Computed values

Compound  Space group  Case  Method  Remark  Result
CdS₂SeZn₂  Imm2, No. 44  -  r2SCAN meta-GGA  -  calculated smallest valence-to-conduction band gap at the same k-point 1.709 eV
SrFePtP2  I-4m2  -  vdW-DF3-opt2  -  N(E) within ~0.2 eV of EF 0.633 states/eV per atom
Cu₂Na  Fd3̄m, No. 227  -  PET-MAD-S 1.6 (machine-learned potential)  -  mean atomic volume 15 Å^3/atom
Cu₂MgS₄Si  I4̄2m, No. 121  +1.5% biaxial strain in the (001) plane  r2SCAN meta-GGA  -  strain along the (001) plane normal -1.956 %
GaSbNAs  Pmn21  -  HSE06 hybrid DFT  -  mean atomic volume 20 Å^3/atom
Al₃AsGaP₂Sb  Pmm2, No. 25  -  HSE06 hybrid DFT  -  D_calc 3.680 g/cm3; mean nearest-neighbor separation 2.435 Å; a-axis length 4.025 Å; unit-cell parameter b 8.064 Å; c 5.691 Å; mean interatomic distance between gallium and its 4 nearest neighbouring atoms 2.440 Å
Rh₃Zn  P4/mmm, No. 123  on the lattice of Cu3Zn  DFT (PBEsol)  -  300 K lattice-scattering resistivity in the basal plane 6.221 uOhm cm; phonon contribution to the c-axis resistivity at 300 K 10.03 uOhm cm; e-ph coupling constant 0.277; electron mean free path at 300 K 10.06 nm
Ge₃Si₅Sn₂  R3m, No. 160  at 4 GPa  r2SCAN+rVV10+SOC  -  mean atomic volume 22 Å^3/atom
B₄Pd  R3̄m, No. 166  -  r2SCAN meta-GGA  -  (ρλ)_c 12.93 10⁻¹⁶ Ω m²
Pb₃Se₄Sn  Cmmm, No. 65  on the lattice of Ca3SnSe4  M05-2X  doubtful: the run may have ended in a false, metastable or unconverged electronic or spin state  calculated smallest valence-to-conduction band gap at the same k-point 0.605 eV
AlAsIn₂Sb₄  Pm, No. 6  -  HSEsol  -  calculated band gap Eg 0.0 eV
MgPSb₃Si₂Zn  P1, No. 1  -  HSE06 hybrid DFT  -  a-axis length 5.995 Å; unit-cell parameter b 6.092 Å; c 7.114 Å; D_calc 4.279 g/cm3; mean nearest-neighbor separation 2.440 Å; minimum distance from Si to its nearest neighbors 2.279 Å
Ba₂HfSe₄  I4/mmm, No. 139  +1% biaxial strain in the (001) plane  DFT (PBEsol)  without LO-TO splitting  ω_max(Γ) 228 1/cm
SiV  P2₁3, No. 198  on the lattice of WSi  HSE06 hybrid DFT  -  calculated band gap Eg 0.0 eV
BaCu₂Ge₂La  P3̄m1, No. 164  -  PET-OMat-S (machine-learned potential)  -  bulk modulus B 57 GPa
Ba₄GeO₈Si  Pmn2₁, No. 31  at 8 GPa  DFT-LDA  -  calculated smallest valence-to-conduction band gap at the same k-point 4.848 eV
HgZnSe2  P3m1  on the lattice of HgZnS2  r2SCAN meta-GGA  without LO-TO splitting  ω_max(Γ) 273 1/cm
CuNiSb  P4/nmm, No. 129  -  vdW-DF2  -  mean atomic volume 18 Å^3/atom
Al₄AsP₂Sb  Amm2, No. 38  -1.5% biaxial strain in the (001) plane  r2SCAN meta-GGA  -  E(ε) − E(0) 4.029 meV atom⁻¹; mean in-plane stress (negative in compression) -1.886 GPa
Be₂PSb₃Si₂  C2, No. 5  on the lattice of Be2Si2PAs3  WC  -  calculated band gap Eg 0.2 eV
Hf2S4BrCl3  P1  -  rVV10  -  bulk modulus B 27 GPa
Ag₂S₃SeSiZn  Cm, No. 8  -  HSE06 hybrid DFT  -  calculated band gap Eg 2.0 eV
CuGeBi  P3m1  -  HSE06 hybrid DFT  -  lowest optical-branch frequency at the BZ center (negative for an imaginary mode) 85.76 1/cm
KTaAs2  I-42d  +1.6% biaxial strain in the (001) plane, other dimensions held  evGW@r2SCAN  -  calculated band gap Eg 1.2 eV
MgCd5S4TeSe  Cm  -  mBEEF  doubtful  directionally averaged hole effective mass (harmonic mean) 0.484 mₑ
Al₂PoS₄  I4/m, No. 87  -  optB88-vdW  doubtful  average electron effective mass 1.30 mₑ
N₃Sc₂Ti  Immm, No. 71  -  r2SCAN meta-GGA  -  heat of formation -2.1 eV per atom
CdSiP2  I-42d  +1.2% uniaxial strain along [110]  r2SCAN meta-GGA  -  E(ε) − E(0) 0.994 meV atom⁻¹; uniaxial tensile stress (negative in compression) 1.238 GPa
O₈Ru₃V  Immm, No. 71  -  r2SCAN meta-GGA  -  D_calc 6.492 g/cm3; mean nearest-neighbor separation 1.897 Å; a-axis length 5.752 Å; unit-cell parameter b 6.538 Å; c 6.559 Å; V-site bond length averaged over the 6 nearest neighbours 1.904 Å
AlNbTi  P6₃/mmc, No. 194  -  DFT-LDA  -  N(E) within ~0.2 eV of EF 0.480 states/eV per atom
Hg₅S₄Se  Imm2, No. 44  -  DFT (PBEsol)  -  heat of formation -0.2 eV per atom
CdCl₆Cs₂Sr  Fm3̄m, No. 225  -  PET-MAD-S 1.6+D3(BJ) (machine-learned potential)  -  bulk modulus B 29 GPa